Calculated properties

Formula  System  Method  Remark  ⁶⁷Zn quadrupole coupling constant (C_Q) [MHz]
amorphous InGaZnO4  Zn atom (bonded to 4 O; 3.40 Å from the defect) at interstitial H (charge -1; as H on metal; nearest metals Ga at 1.6 Å, Ga at 2.1 Å, Zn at 3.3 Å, In at 3.3 Å and Ga at 3.3 Å)  LAK on r²SCAN geometries  such values missed their lab check; a learned potential made the glass; usually not the lowest form at this charge  29.8